Computed values

r2SCAN+rVV10 gives the reaction Si-CH3 + H2O → Si-OH + CH4 of one molecule with one Si-CH3 bond in hydrogenated amorphous silicon carbide (SiC:H) with 42% H (modelled as Si40C44H60) (at one 1.85 Å bond picked for a low transition state, with the attacked Si bonded to 4 C, and the leaving C to 3 H and 1 Si at angles of 105°, 111° and 116° to the bond, before the molecule comes) (remark: the glass is a bond-switching model) a net Bader charge of the silicon atom under attack of 2.78 e and a Bader charge of the leaving carbon of -0.76 e.

r2SCAN+rVV10 predicts that the reaction Si-H + NH3 → Si-NH2 + H2 of one molecule with one Si-H bond in amorphous Si46N32C26H28 (SiCN:H, [H] = 21 at.%) (at one 1.48 Å bond picked as typical, with the attacked Si bonded to 1 H, 1 N and 2 C, and the leaving H to 1 Si, before the molecule comes) (remark: the glass is a bond-switching model) has a net Bader charge of the silicon atom under attack of 2.78 e and a Bader charge of the leaving hydrogen of -0.66 e.

r2SCAN+rVV10 gives the reaction Si-CH3 + H2O → Si-OH + CH4 of one molecule with one Si-CH3 bond in Si27C18O45H54 supercell representing low-k OSG (SiCOH) with 2 terminal methyls per 3 Si (at one 1.84 Å bond picked for a low product, with the attacked Si bonded to 3 O and 1 C, and the leaving C to 3 H and 1 Si at angles of 107°, 112° and 113° to the bond, before the molecule comes) (remark: the glass is a bond-switching model) a net Bader charge of the silicon atom under attack of 3.15 e and a Bader charge of the leaving carbon of -0.76 e.

r2SCAN+rVV10 gives the reaction Si-N + NH3 → Si-NH2 + H-N of one molecule with one Si-N bond in a-SiN:H ([H] = 20 at.%, cell composition Si44N62H26) (at the top of the reaction barrier for one typical 1.71 Å bond, first shell of the attacked Si: 4 N, of the leaving N: 3 Si at 111° and 131° to the bond) (remark: the glass is a bond-switching model; the attacked bond doesn't fully break) a net Bader charge of the silicon atom under attack of 3.07 e, a Bader charge of the leaving nitrogen of -2.16 e, a Bader charge of the molecule-derived N of -1.58 e and a Bader charge of the transferred hydrogen of 0.47 e.

r2SCAN+rVV10 predicts that the reaction Si-O + HBr → Si-Br + H-O of one molecule with one Si-O bond in organosilicate glass (SiCOH) with 25% of its bridges as Si-CH2-Si (Si32C16O48H32 model) (one typical site, d(Si–O) = 1.6 Å, ∠Si–O–Si = 158°, attacked Si coordination 4 O, leaving O coordination 2 Si, molecule not yet present) (remark: the glass is a bond-switching model) has a net Bader charge of the silicon atom under attack of 3.27 e and a Bader charge of the leaving oxygen of -1.64 e.

r2SCAN+rVV10 predicts that the reaction Si-O + HF → Si-F + H-O of one molecule with one Si-O bond in OH-containing amorphous SiO2 (OH/Si molar ratio 1/6, cell composition Si36O75H6) (molecular precursor state at one 120° Si–O–Si bridge selected for a low transition state, bond to be broken 1.64 Å, 4 O on the attacked Si, 2 Si on the leaving O) (remark: the glass is a bond-switching model) has a net Bader charge of the silicon atom under attack of 3.25 e, a Bader charge of the leaving oxygen of -1.63 e, a Bader charge of the molecule-derived F of -0.77 e and a Bader charge of the transferred hydrogen of 0.75 e.

r2SCAN+rVV10 predicts that the reaction Si-O + H2S → Si-SH + H-O of one molecule with one Si-O bond in amorphous SiO2 (at one 1.62 Å bond picked as typical, with the attacked Si bonded to 4 O, and the leaving O to 2 Si at an angle of 128° to the bond, at the transition state) (remark: a learned potential made the glass) has a net Bader charge of the silicon atom under attack of 3.16 e, a Bader charge of the leaving oxygen of -1.53 e, a Bader charge of the molecule-derived S of -0.48 e and a Bader charge of the transferred hydrogen of 0.51 e.

r2SCAN+rVV10 predicts that the reaction Si-H + CH3OH → Si-OCH3 + H2 of one molecule with one Si-H bond in amorphous Si36N22C28H54 (SiCN:H, [H] = 39 at.%) (at one 1.49 Å bond picked for a low product, with the attacked Si bonded to 1 H, 1 N and 2 C, and the leaving H to 1 Si, in the product) (remark: the glass is a bond-switching model) has a net Bader charge of the silicon atom under attack of 2.98 e and a Bader charge of the molecule-derived O of -1.39 e.

r2SCAN+rVV10 predicts that the reaction Si-CH3 + H2 → Si-H + CH4 of one molecule with one Si-CH3 bond in amorphous carbon-doped silicon oxide (SiCOH) with a methyl/Si molar ratio of one third (represented by Si30C10O55H30) (at the transition state for a single 1.83 Å bond selected for its low TS energy, attacked Si coordinated by 3 O and 1 C, leaving C by 3 H and 1 Si at 107°, 112° and 113° to that bond) (remark: the glass is a bond-switching model; other bonds change too) has a net Bader charge of the silicon atom under attack of 3.20 e, a Bader charge of the leaving carbon of -0.50 e, a net Bader charge on the reacting molecule's attacking H of -0.50 e and a Bader charge of the transferred hydrogen of 0.11 e.

r2SCAN+rVV10 predicts that the reaction Si-Si + HF → Si-F + H-Si of one molecule with one Si-Si bond in Si44O66 model of amorphous SiOₓ with x = 1.5 (at one 2.37 Å bond picked for a low product, with the attacked Si bonded to 3 O and 1 Si, and the leaving Si to 2 O and 2 Si at angles of 99°, 109° and 117° to the bond, in the product) (remark: the glass is a bond-switching model) has a net Bader charge of the silicon atom under attack of 3.26 e, a Bader charge of the leaving silicon of 2.48 e, a Bader charge of the molecule-derived F of -0.85 e and a Bader charge of the transferred hydrogen of -0.67 e.

r2SCAN+rVV10 gives the reaction Si-O + HF → Si-F + H-O of one molecule with one Si-O bond in borophosphosilicate glass with three B and two P to 14 Si (modelled as Si28B6P4O75) (at one 1.61 Å bond picked for a low product, with the attacked Si bonded to 4 O, and the leaving O to 1 B and 1 Si at an angle of 130° to the bond, in the product) (remark: the glass is a bond-switching model) a net Bader charge of the silicon atom under attack of 3.26 e, a Bader charge of the leaving oxygen of -1.44 e, a Bader charge of the molecule-derived F of -0.85 e and a Bader charge of the transferred hydrogen of 0.64 e.

r2SCAN+rVV10 predicts that the reaction Si-N + HF → Si-F + H-N of one molecule with one Si-N bond in amorphous silicon nitride with excess silicon and 13 at.% incorporated H (SiN:H, simulated as Si52N56H16) (at one 1.79 Å bond picked for a low product, with the attacked Si bonded to 3 N and 1 Si, and the leaving N to 3 Si at angles of 111° and 128° to the bond, at the transition state) (remark: the glass is a bond-switching model; the highest of 2 saddles) has a net Bader charge of the silicon atom under attack of 1.87 e, a Bader charge of the leaving nitrogen of -2.11 e, a Bader charge of the molecule-derived F of -0.81 e and a Bader charge of the transferred hydrogen of 0.57 e.

r2SCAN+rVV10 predicts that the reaction Si-O + HF → Si-F + H-O of one molecule with one Si-O bond in Si2N2O with an amorphous structure (at the TS geometry for scission of a representative 1.64 Å bond in a 114° Si–O–Si linkage, attacked Si attached to 1 O and 3 N, leaving-group O to 2 Si) (remark: a learned potential made the glass; the attacked bond doesn't fully break) has a net Bader charge of the silicon atom under attack of 3.14 e, a Bader charge of the leaving oxygen of -1.56 e, a Bader charge of the molecule-derived F of -0.82 e and a Bader charge of the transferred hydrogen of 0.69 e.

r2SCAN+rVV10 predicts that the reaction Si-O + HF → Si-F + H-O of one molecule with one Si-O bond in amorphous Al2SiO5 (at one 1.64 Å bond picked as typical, with the attacked Si bonded to 4 O, and the leaving O to 1 Si and 1 Al at an angle of 129° to the bond, before the molecule comes) (remark: a learned potential made the glass) has a net Bader charge of the silicon atom under attack of 3.25 e and a Bader charge of the leaving oxygen of -1.64 e.

r2SCAN+rVV10 predicts that the reaction Si-O + H2O → Si-OH + H-O of one molecule with one Si-O bond in Si4O5N2 with an amorphous structure (with the unreacted molecule near a typical 1.62 Å bond between the Si to be attacked (4 O neighbors) and the leaving O (2 Si neighbors, bond angle 128°)) (remark: a learned potential made the glass) has a net Bader charge of the silicon atom under attack of 3.26 e, a Bader charge of the leaving oxygen of -1.62 e, a Bader charge of the molecule-derived O of -1.30 e and a Bader charge of the transferred hydrogen of 0.65 e.

r2SCAN+rVV10 predicts that the reaction Si-N + H2O → Si-OH + H-N of one molecule with one Si-N bond in a-SiOCN containing 11 at.% H (Si40O40N18C10H14 cell) (at one 1.73 Å bond picked for a low transition state, with the attacked Si bonded to 2 O, 1 N and 1 C, and the leaving N to 3 Si at angles of 107° and 135° to the bond, with the molecule beside it, before it reacts) (remark: the glass is a bond-switching model) has a net Bader charge of the silicon atom under attack of 3.08 e, a Bader charge of the leaving nitrogen of -2.31 e, a Bader charge of the molecule-derived O of -1.25 e and a Bader charge of the transferred hydrogen of 0.62 e.

r2SCAN+rVV10 gives the reaction Si-O + H2 → Si-H + H-O of one molecule with one Si-O bond in OSG network (SiCOH) of composition Si22C22O33H66 with as many CH3 groups as silicon atoms (one 1.63 Å bond screened for a low transition-state energy, first shell of attacked Si: 3 O and 1 C, of leaving O: 2 Si at 132° from the bond, results at the product geometry) (remark: the glass is a bond-switching model) a net Bader charge of the silicon atom under attack of 3.01 e, a Bader charge of the leaving oxygen of -1.47 e, a net Bader charge on the reacting molecule's attacking H of -0.66 e and a Bader charge of the transferred hydrogen of 0.65 e.

r2SCAN+rVV10 gives the reaction Si-O + H2O → Si-OH + H-O of one molecule with one Si-O bond in La2Si2O7 with an amorphous structure (at one 1.6 Å bond picked as typical, with the attacked Si bonded to 4 O, and the leaving O to 1 Si and 2 La at angles of 124° and 134° to the bond, at the transition state) (remark: a learned potential made the glass; other bonds change too; the highest of 3 saddles; a higher saddle may lie on the way) a net Bader charge of the silicon atom under attack of 3.21 e, a Bader charge of the leaving oxygen of -1.34 e, a Bader charge of the molecule-derived O of -1.49 e and a Bader charge of the transferred hydrogen of 0.60 e.

r2SCAN+rVV10 predicts that the reaction Si-O + H2 → Si-H + H-O of one molecule with one Si-O bond in phosphosilicate glass with one P to eight Si (modelled as Si32P4O74) (at one 1.62 Å bond picked as typical, with the attacked Si bonded to 4 O, and the leaving O to 2 Si at an angle of 148° to the bond, at the transition state) (remark: the glass is a bond-switching model) has a net Bader charge of the silicon atom under attack of 3.20 e, a Bader charge of the leaving oxygen of -1.52 e, a net Bader charge on the reacting molecule's attacking H of -0.60 e and a Bader charge of the transferred hydrogen of 0.55 e.

r2SCAN+rVV10 predicts that the reaction Si-O + HF → Si-F + H-O of one molecule with one Si-O bond in amorphous silicon oxycarbide with 9% C and no H (modelled as Si42C10O64) (at one 1.61 Å bond picked as typical, with the attacked Si bonded to 4 O, and the leaving O to 2 Si at an angle of 122° to the bond, at the transition state) (remark: the glass is a bond-switching model; the attacked bond doesn't fully break) has a net Bader charge of the silicon atom under attack of 3.26 e, a Bader charge of the leaving oxygen of -1.57 e, a Bader charge of the molecule-derived F of -0.80 e and a Bader charge of the transferred hydrogen of 0.70 e.

r2SCAN+rVV10 gives the reaction Si-N + H2O → Si-OH + H-N of one molecule with one Si-N bond in a-SiBCN containing 8 at.% H (Si28B24N54C8H10 cell) (at one 1.71 Å bond picked as typical, with the attacked Si bonded to 3 N and 1 C, and the leaving N to 1 H and 2 Si at angles of 114° and 128° to the bond, before the molecule comes) (remark: the glass is a bond-switching model) a net Bader charge of the silicon atom under attack of 3.03 e and a Bader charge of the leaving nitrogen of -2.01 e.

r2SCAN+rVV10 predicts that the reaction Si-F + HF → Si-F + HF of one molecule with one Si-F bond in FSG (SiOF) with 7 at.% F (modeled as Si36F8O68) (at one 1.58 Å bond picked for a low transition state, with the attacked Si bonded to F at 1.58, O at 1.60, O at 1.61 and O at 1.61 Å, and the leaving F to Si at 1.58 Å, the 1st of 2 such, before the molecule comes) (remark: the glass is a bond-switching model) has a net Bader charge of the silicon atom under attack of 3.28 e and a Bader charge of the leaving fluorine of -0.84 e.

r2SCAN+rVV10 gives the reaction Si-H + H2O → Si-OH + H2 of one molecule with one Si-H bond in a-Si:H supercell of composition H12Si108 (hydrogen atomic fraction 10%) (at one 1.5 Å bond picked for a low transition state, with the attacked Si bonded to H at 1.50, Si at 2.30, Si at 2.32 and Si at 2.32 Å, and the leaving H to 1 Si, with the molecule beside it, before it reacts) (remark: a learned potential made the glass) a net Bader charge of the silicon atom under attack of 0.76 e, a Bader charge of the leaving hydrogen of -0.64 e, a Bader charge of the molecule-derived O of -1.25 e and a Bader charge of the transferred hydrogen of 0.61 e.